{"compound": "TiBaAs2", "space_group": "P2_1/m", "method": "r2SCAN", "calculated density [g/cc]": 5.12, "E_hull (compound itself excluded from the hull) [meV/atom]": 94, "cohesion energy [eV per atom]": 4.22}
{"compound": "HfTi2O6", "space_group": "P21/c", "method": "r2SCAN+rVV10", "calculated density [g/cc]": 6.01, "E_hull (compound itself excluded from the hull) [meV/atom]": 26, "cohesion energy [eV per atom]": 7.25}
{"compound": "RhNaF4", "space_group": "Pnna", "method": "r2SCAN", "calculated density [g/cc]": 4.15, "E_hull (compound itself excluded from the hull) [meV/atom]": 42, "cohesion energy [eV per atom]": 3.87}
{"compound": "FeMnYSrO6", "space_group": "R3", "method": "r2SCAN+U", "calculated density [g/cc]": 5.65, "E_hull (compound itself excluded from the hull) [meV/atom]": 33}
{"compound": "LaBaO2", "space_group": "P-3m1", "method": "r2SCAN", "calculated density [g/cc]": 5.84, "E_hull (compound itself excluded from the hull) [meV/atom]": 49, "cohesion energy [eV per atom]": 5.87, "electronic DOS g(EF) [per eV per atom]": 0.14}
{"compound": "ZnSr2SiS5", "space_group": "Pbca", "method": "r2SCAN", "calculated density [g/cc]": 3.41, "E_hull (compound itself excluded from the hull) [meV/atom]": 31, "cohesion energy [eV per atom]": 4.32}
{"compound": "ordered Mg0.25Zn0.75S", "space_group": "C2", "method": "r2SCAN", "calculated density [g/cc]": 4.07, "E_hull (compound itself excluded from the hull) [meV/atom]": 172, "cohesion energy [eV per atom]": 3.23}
{"compound": "SnHgCs2", "space_group": "Cmcm", "method": "r2SCAN", "calculated density [g/cc]": 5.21, "E_hull (compound itself excluded from the hull) [meV/atom]": -15, "cohesion energy [eV per atom]": 1.61}